[transition-state theory on r2SCAN+rVV10] amorphous HfO₂ with 6.7 OH per 100 Å² of surface, reaction O-H* + GaMe3 → O-GaMe2* + CH4 (GaMe3 = trimethylgallium) at a full inhibitor layer of (dimethylamino)trimethylsilane (bound by SiMe3(NMe2) + H* → SiC3H9* + C2H7N; 2.5 per nm²), 10 Pa gas pressure, 1.19 nm² cell (remark: not checked against measurements; one patch of a glass that a learned potential made; with estimated vibrations): Arrhenius Ea of the reaction from the adsorbed state at 250 °C = 0.59 eV, log10 of the forward prefactor in s⁻¹ at 250 °C, with the adsorbed state as the initial state = 13.1, log10 k_fwd (k_fwd in s⁻¹, adsorbed reactant) at 250 °C = 7.5, log10 of the back-reaction rate constant in s⁻¹ at 250 °C = -4.0, log10 of the reactive sticking probability at 250 °C = -5.7
[transition-state theory on optB88-vdW//r2SCAN+rVV10] amorphous SiO₂ with 4.1 OH per 100 Å² of surface, reaction O-H* + MoCl5 → O-MoCl4* + HCl at a full inhibitor layer of (dimethylamino)dimethyl(3,3,3-trifluoropropyl)silane (bound by SiMe2(C2H4CF3)(NMe2) + H* → SiC5H10F3* + C2H7N; 2.1 per nm²), less one molecule per cell,, 10 Pa gas pressure, 1.45 nm² cell (remark: not checked against measurements; one patch of a glass that a learned potential made; the slab has a lower form; with estimated vibrations): Arrhenius Ea of the reaction from the adsorbed state at 400 °C = 0.84 eV, log10 k_fwd (k_fwd in s⁻¹, adsorbed reactant) at 400 °C = 6.9, log10 of the back-reaction rate constant in s⁻¹ at 400 °C = 8.3, log10 of the reactive sticking probability at 400 °C = -3.1